We ran r2SCAN on HSE06 geometries on the boron–iron complex (B(Ga)–Fe(Ga)) in wurtzite gallium nitride in P6_3mc (charge -1, spin 2, about C1 symmetry, nucleus: Ga with 4 N at 1.92 to 1.96 Å, 3.18 Å from the atom with the most spin) (remark: the isotropic part lacks core polarization; in a test radical the isotropic part was over 25% off the all-electron value) and found that its Fermi contact term for ⁶⁹Ga is 11.0 MHz and its ⁶⁹Ga anisotropic hyperfine parameter b (A∥ = a + 2b) is 0.75 MHz. We ran r2SCAN on HSE06 geometries on the beryllium–carbon complex (Be(Ga)–C(O)) in β-gallium oxide in C2/m (charge 0, spin 1/2, on the Ga site with 4 O at a mean 1.84 Å and the O site with 3 Ga at a mean 1.87 Å, about C1 symmetry, nucleus: Ga with 4 O at 1.81 to 2.01 Å, 2.83 Å from the atom with the most spin) (remark: this charge is never the stable one; the isotropic part lacks core polarization; in a test radical the isotropic part was over 25% off the all-electron value) and found that its Fermi contact term for ⁶⁹Ga is 106 MHz and its ⁶⁹Ga anisotropic hyperfine parameter b (A∥ = a + 2b) is 6.48 MHz.